Computed values

Task: estimate the ωB97X-D3(BJ) result for the transition state of the gas-phase silylation ZrF4 + SiHCl3 → Zr(SiCl3)F3 + HF (singlet path, step 1 of 2).
Answer: H–F distance (bond formed in the reaction) 1.08 Å and Mayer bond order of the new H–F bond made by the reaction 0.57

Task: estimate the ωB97X-D3(BJ) result for the gas-phase protolysis RuH2(O)F2 + H2 → RuH3(O)F + HF.
Answer: r(H–F) for the bond formed in the second product 0.93 Å and Mayer bond order of the new H-F bond in the second product 0.97

Q: What does ωB97X-D3(BJ) give for the gas-phase protonolysis TS for W(OH)₂F₄ + H₂O → W(OH)₃F₃ + HF (singlet reaction channel)?
A: The interatomic distance R(H-F) of the incipient bond is 1.08 Å and the Mayer bond order between the bond-forming H and F atoms is 0.59.

Q: What does ωB97X-D3(BJ) give for the vapor-phase conversion of RuF₅ to Ru(CH₃N(CH₃)NH)F₄ by protonolysis with (CH₃)₂NNH₂ (byproduct HF)?
A: The r(H–F) for the bond formed in the second product is 0.93 Å and the Mayer bond order of the new H-F bond in the second product is 0.97.